Task: estimate the ωB97M-V/SMD//B3LYP-D4 result for the second transition state in the aqueous oxidation of the Si-H bond of Si(GeH3)(OH)2-H (a cluster model of SiGe) by H2O2 (3 further explicit waters, etchant at 1 mol/L, multistep oxidation; at this point: H-O forms, Si-H breaks, O-O breaks and H transfer).
Answer: Wiberg bond index (WBI) for the Si-H bond to the departing group 0.56, net atomic charge of the silicon centre from intrinsic atomic orbitals 1.36 e and IAO charge q(H) of the leaving atom -0.19 e

Q: What does ωB97M-V/SMD//B3LYP-D4 give for the second transition state in the aqueous cleavage of the Si-H bond of Si(BH3⁻)(SiH3)(OH)-H (a cluster model of silicon with boron) by OH⁻ (3 further explicit waters, etchant at 1 mol/L, associative path; at this point: Si-H breaks) (remark: continuum solvation is poor at so high a charge)?
A: The Wiberg bond index (WBI) for the Si-H bond to the departing group is 0.26, the net atomic charge of the silicon centre from intrinsic atomic orbitals is 1.07 e and the IAO charge q(H) of the leaving atom is -0.47 e.

Task: estimate the ωB97M-V/SMD//B3LYP-D4 result for the first transition state in the aqueous oxidation of the Si-H bond of Si(OH)3-H by HO2⁻ (3 further explicit waters, etchant at 1 mol/L, multistep oxidation; at this point: Si-O forms).
Answer: Wiberg bond index (WBI) for the Si-H bond to the departing group 0.82, net atomic charge of the silicon centre from intrinsic atomic orbitals 1.66 e, IAO charge q(H) of the leaving atom -0.24 e and Wiberg bond index (WBI) for the incipient Si–O bond 0.17

Task: estimate the ωB97M-V/SMD//B3LYP-D4 result for the second intermediate in the aqueous cleavage of the Si-H bond of Si(OSiH3)2(SiH3)-H (a cluster model of silicon's native oxide) by HF2⁻ (3 further explicit waters, etchant at 1 mol/L, associative path; at this point: adduct).
Answer: Wiberg bond index (WBI) for the Si-H bond to the departing group 0.85, net atomic charge of the silicon centre from intrinsic atomic orbitals 1.25 e, IAO charge q(H) of the leaving atom -0.21 e and Wiberg bond index of the newly formed Si–F bond 0.38

Q: What does ωB97M-V/SMD//B3LYP-D4 give for the second transition state in the aqueous oxidation of the Si-H bond of SiH2F-H by peracetic acid (3 further explicit waters, etchant at 1 mol/L, multistep oxidation; at this point: H-O forms, Si-H breaks, O-O breaks and H transfer)?
A: The Wiberg bond index (WBI) for the Si-H bond to the departing group is 0.62, the net atomic charge of the silicon centre from intrinsic atomic orbitals is 1.15 e and the IAO charge q(H) of the leaving atom is -0.20 e.

Task: estimate the ωB97M-V/SMD//B3LYP-D4 result for the first transition state in the aqueous oxidation of the Si-H bond of Si(OSiH3)3-H (a cluster model of silicon's native oxide) by H2O2 with HCl (3 further explicit waters, etchant at 1 mol/L, its parts already together, multistep oxidation; at this point: Si-O forms and H transfer).
Answer: Wiberg bond index (WBI) for the Si-H bond to the departing group 0.81, net atomic charge of the silicon centre from intrinsic atomic orbitals 1.61 e, IAO charge q(H) of the leaving atom -0.21 e and Wiberg bond index (WBI) for the incipient Si–O bond 0.35

Q: What does ωB97M-V/SMD//B3LYP-D4 give for the second intermediate in the aqueous cleavage of the Si-H bond of Si(OH)F2-H by HF2⁻ (3 further explicit waters, etchant at 1 mol/L, associative path; at this point: adduct)?
A: The Wiberg bond index (WBI) for the Si-H bond to the departing group is 0.78, the net atomic charge of the silicon centre from intrinsic atomic orbitals is 1.72 e and the IAO charge q(H) of the leaving atom is -0.32 e.

Q: What does ωB97M-V/SMD//B3LYP-D4 give for the first transition state in the aqueous cleavage of the Si-H bond of Si(OSiH3)3-H (a cluster model of silicon's native oxide) by NH3 (3 further explicit waters, etchant at 1 mol/L, associative path; at this point: Si-N forms and Si-O forms)?
A: The Wiberg bond index (WBI) for the Si-H bond to the departing group is 0.82, the net atomic charge of the silicon centre from intrinsic atomic orbitals is 1.59 e and the IAO charge q(H) of the leaving atom is -0.23 e.

Task: estimate the ωB97M-V/SMD//B3LYP-D4 result for the intermediate in the aqueous oxidation of the Si-H bond of SiH3-H by HO2⁻ (3 further explicit waters, etchant at 1 mol/L, multistep oxidation; at this point: adduct).
Answer: Wiberg bond index (WBI) for the Si-H bond to the departing group 0.91, net atomic charge of the silicon centre from intrinsic atomic orbitals 0.64 e, IAO charge q(H) of the leaving atom -0.20 e and Wiberg bond index of the newly formed Si–O bond 0.30

Task: estimate the ωB97M-V/SMD//B3LYP-D4 result for the intermediate in the aqueous cleavage of the Si-H bond of SiH2(SiH3)-H (a cluster model of silicon) by F⁻ (3 further explicit waters, etchant at 1 mol/L, associative path; at this point: adduct).
Answer: Wiberg bond index (WBI) for the Si-H bond to the departing group 0.80, net atomic charge of the silicon centre from intrinsic atomic orbitals 0.56 e, IAO charge q(H) of the leaving atom -0.28 e and Wiberg bond index of the newly formed Si–F bond 0.26

Task: estimate the ωB97M-V/SMD//B3LYP-D4 result for the third intermediate in the aqueous cleavage of the Si-H bond of Si(GeH3)F2-H (a cluster model of SiGe) by F⁻ (3 further explicit waters, etchant at 1 mol/L, associative path; at this point: adduct).
Answer: Wiberg bond index (WBI) for the Si-H bond to the departing group 0.78, net atomic charge of the silicon centre from intrinsic atomic orbitals 1.44 e, IAO charge q(H) of the leaving atom -0.29 e and Wiberg bond index of the newly formed Si–O bond 0.32

Q: What does ωB97M-V/SMD//B3LYP-D4 give for the first transition state in the aqueous cleavage of the Si-H bond of SiH(SiH3)2-H (a cluster model of silicon) by OH⁻ (1 further explicit water, etchant at 1 mol/L, associative path; at this point: Si-O forms)?
A: The Wiberg bond index (WBI) for the Si-H bond to the departing group is 0.88, the net atomic charge of the silicon centre from intrinsic atomic orbitals is 0.26 e, the IAO charge q(H) of the leaving atom is -0.20 e and the Wiberg bond index (WBI) for the incipient Si–O bond is 0.10.

Q: What does ωB97M-V/SMD//B3LYP-D4 give for the intermediate in the aqueous oxidation of the Si-H bond of Si(OH)F2-H by H2O2 (3 further explicit waters, etchant at 1 mol/L, multistep oxidation; at this point: adduct)?
A: The Wiberg bond index (WBI) for the Si-H bond to the departing group is 0.80, the net atomic charge of the silicon centre from intrinsic atomic orbitals is 1.73 e and the IAO charge q(H) of the leaving atom is -0.25 e.

Task: estimate the ωB97M-V/SMD//B3LYP-D4 result for the second transition state in the aqueous cleavage of the Si-H bond of Si(GeH3)3-H (a cluster model of SiGe) by HF2⁻ (3 further explicit waters, etchant at 1 mol/L, associative path; at this point: Si-H breaks and H transfer).
Answer: Wiberg bond index (WBI) for the Si-H bond to the departing group 0.33, net atomic charge of the silicon centre from intrinsic atomic orbitals 0.52 e and IAO charge q(H) of the leaving atom -0.28 e

Task: estimate the ωB97M-V/SMD//B3LYP-D4 result for the third transition state in the aqueous cleavage of the Si-H bond of Si(OSiH3)3-H (a cluster model of silicon's native oxide) by NH2O⁻ (3 further explicit waters, etchant at 1 mol/L, associative path; at this point: Si-H breaks and H transfer).
Answer: Wiberg bond index (WBI) for the Si-H bond to the departing group 0.34, net atomic charge of the silicon centre from intrinsic atomic orbitals 1.68 e and IAO charge q(H) of the leaving atom -0.27 e

Q: What does ωB97M-V/SMD//B3LYP-D4 give for the second transition state in the aqueous oxidation of the Si-H bond of Si(SiH3)2F-H (a cluster model of silicon) by peracetic acid (3 further explicit waters, etchant at 1 mol/L, multistep oxidation; at this point: H-O forms, Si-H breaks, O-O breaks and H transfer)?
A: The Wiberg bond index (WBI) for the Si-H bond to the departing group is 0.59, the net atomic charge of the silicon centre from intrinsic atomic orbitals is 0.87 e and the IAO charge q(H) of the leaving atom is -0.18 e.

Q: What does ωB97M-V/SMD//B3LYP-D4 give for the first transition state in the aqueous oxidation of the Si-H bond of SiH(GeH3)F-H (a cluster model of SiGe) by peracetic acid (3 further explicit waters, etchant at 1 mol/L, multistep oxidation; at this point: Si-O forms and H transfer)?
A: The Wiberg bond index (WBI) for the Si-H bond to the departing group is 0.91, the net atomic charge of the silicon centre from intrinsic atomic orbitals is 0.95 e, the IAO charge q(H) of the leaving atom is -0.18 e and the Wiberg bond index (WBI) for the incipient Si–O bond is 0.31.

Task: estimate the ωB97M-V/SMD//B3LYP-D4 result for the second transition state in the aqueous cleavage of the Si-H bond of Si(OH)2F-H by OH⁻ (3 further explicit waters, etchant at 1 mol/L, associative path; at this point: Si-H breaks).
Answer: Wiberg bond index (WBI) for the Si-H bond to the departing group 0.19, net atomic charge of the silicon centre from intrinsic atomic orbitals 1.90 e and IAO charge q(H) of the leaving atom -0.44 e

Task: estimate the ωB97M-V/SMD//B3LYP-D4 result for the first transition state in the aqueous cleavage of the Si-H bond of SiH(GeH3)2-H (a cluster model of SiGe) by HF2⁻ (3 further explicit waters, etchant at 1 mol/L, associative path; at this point: Si-F forms).
Answer: Wiberg bond index (WBI) for the Si-H bond to the departing group 0.93, net atomic charge of the silicon centre from intrinsic atomic orbitals 0.50 e, IAO charge q(H) of the leaving atom -0.15 e and Wiberg bond index (WBI) for the incipient Si–F bond 0.21

Q: What does ωB97M-V/SMD//B3LYP-D4 give for the first intermediate in the aqueous cleavage of the Si-H bond of Si-H at a corner of a ten-atom cage cut from silicon and capped with H, as on a (111) face (a cluster model of silicon) by F⁻ (3 further explicit waters, etchant at 1 mol/L, associative path; at this point: adduct)?
A: The Wiberg bond index (WBI) for the Si-H bond to the departing group is 0.91, the net atomic charge of the silicon centre from intrinsic atomic orbitals is 0.32 e, the IAO charge q(H) of the leaving atom is -0.13 e and the Wiberg bond index of the newly formed Si–F bond is 0.22.

Q: What does ωB97M-V/SMD//B3LYP-D4 give for the first intermediate in the aqueous cleavage of the Si-H bond of Si(GeH3)2F-H (a cluster model of SiGe) by HF2⁻ (3 further explicit waters, etchant at 1 mol/L, associative path; at this point: adduct)?
A: The Wiberg bond index (WBI) for the Si-H bond to the departing group is 0.91, the net atomic charge of the silicon centre from intrinsic atomic orbitals is 0.88 e and the IAO charge q(H) of the leaving atom is -0.17 e.

Task: estimate the ωB97M-V/SMD//B3LYP-D4 result for the transition state in the aqueous cleavage of the Si-H bond of Si(SiH3)3-H (a cluster model of silicon) by HF with H3O⁺ (3 further explicit waters, etchant at 1 mol/L, its parts already together, direct path with no adduct; at this point: Si-F forms, Si-H breaks and 3 H transfers).
Answer: Wiberg bond index (WBI) for the Si-H bond to the departing group 0.42, net atomic charge of the silicon centre from intrinsic atomic orbitals 0.33 e, IAO charge q(H) of the leaving atom -0.26 e and Wiberg bond index (WBI) for the incipient Si–F bond 0.34

Q: What does ωB97M-V/SMD//B3LYP-D4 give for the first transition state in the aqueous cleavage of the Si-H bond of SiH(SiH3)2-H (a cluster model of silicon) by HF2⁻ (4 further explicit waters, etchant at 1 mol/L, associative path; at this point: Si-F forms)?
A: The Wiberg bond index (WBI) for the Si-H bond to the departing group is 0.94, the net atomic charge of the silicon centre from intrinsic atomic orbitals is 0.38 e, the IAO charge q(H) of the leaving atom is -0.14 e and the Wiberg bond index (WBI) for the incipient Si–F bond is 0.16.

Q: What does ωB97M-V/SMD//B3LYP-D4 give for the second transition state in the aqueous cleavage of the Si-H bond of Si(OSiH3)3-H (a cluster model of silicon's native oxide) by water (helped by NH3) (3 further explicit waters, etchant at 1 mol/L, associative path; at this point: Si-H breaks and H transfer)?
A: The Wiberg bond index (WBI) for the Si-H bond to the departing group is 0.24, the net atomic charge of the silicon centre from intrinsic atomic orbitals is 1.81 e and the IAO charge q(H) of the leaving atom is -0.29 e.